Computed values

formula, symmetry, system, theory, remark, result
Nb3AlCN, P-3m1, -, GGA-PBEsol, -, elastic constant C33 353.0 GPa; elastic constant C44 152.3 GPa; Poisson's ratio (Hill average) 0.263; longitudinal speed of sound in a polycrystal 7.349 km/s; transverse speed of sound in a polycrystal 4.168 km/s; elastic Debye temperature 586.0 K
orthorhombic ordered In₀.₂₅Ga₀.₅Al₀.₂₅As, Pmm2, (100) plane strained biaxially by +0.8%, r²SCAN, -, "energy relative to the unstrained cell 1.420 meV/atom; mean in-plane stress, positive in tension 1.168 GPa"
orthorhombic Ti₃TaNb₂Mo₃Al₃, Cmm2, -, TPSS, -, density of states within about 0.4 eV of the Fermi level 0.572 states/eV per atom
rhombohedral NbTiCN, R3m, -, PET-OMat-S (machine-learned potential), -, volume 10.6 Å³/atom
monoclinic Ta₆C₅, C2/m, (001) plane strained biaxially by -2%, HSE06, -, "density of states within about 0.4 eV of the Fermi level 0.258 states/eV per atom; energy relative to the unstrained cell 17.37 meV/atom; mean in-plane stress, positive in tension -12.05 GPa"
Z-phase NbCrN, -, "uniaxial [001] strain of +2%, laterally clamped", GGA-PBEsol, -, lowest optical phonon at the zone centre (negative if imaginary) 136.0 cm⁻¹
monoclinic Na₂AcYS₄, P2/m, -, r²SCAN, doubtful, electron effective mass 0.59 m_e
monoclinic ordered MgHf₀.₅Ti₀.₅N₂, P2/m, -, PET-OMAD-S (machine-learned potential), -, volume 10.4 Å³/atom
Pd8Al, I4/mmm, -, PET-MAD-S 1.6 (machine-learned potential), -, volume 14.7 Å³/atom
orthorhombic TaHfMo₂P₄, Amm2, -, HSE06, -, density of states within about 0.2 eV of the Fermi level 0.230 states/eV per atom
cubic ordered Si₀.₇₅Ge₀.₂₅C, P4̄3m, -, RPA@r2SCAN, -, energy of mixing from SiC and GeC in the F-43m structure 2.692 meV/atom
cubic TiTaMoRh, F4̄3m, -, HSEsol, doubtful, density of states within about 0.2 eV of the Fermi level 0.305 states/eV per atom
tetragonal AgIn₂PSe₂, I4̄m2, (001) plane strained biaxially by +1%, WC, -, "energy relative to the unstrained cell 0.908 meV/atom; mean in-plane stress, positive in tension 0.547 GPa"
trigonal ZrPbPtS₆, P3m1, -, rVV10, -, shear modulus (Hill average) 21.79 GPa; Young's modulus (Hill average) 55.86 GPa; elastic constant C11 132.6 GPa; elastic constant C12 36.98 GPa; elastic constant C13 19.97 GPa; elastic constant C33 38.66 GPa
cubic ZnY₃N, Pm3̄m, -, HSEsol, -, theoretical band gap 0.00 eV
rhombohedral WSTe, R3m, "ε_biax = +2% in the (0001) plane, all other strains zero", HISS, -, theoretical band gap 0.67 eV